{"compound": "tetragonal La2Cu2Pb", "space_group": "P4/mbm", "method": "GGA-PBE", "net spin moment [Bohr magnetons per atom]": 0.00}
{"compound": "trigonal AgMnSbBr6", "space_group": "P312", "method": "r2SCAN+U+rVV10", "remark": "the magnetic order is undecided", "net spin moment [Bohr magnetons per atom]": 0.00}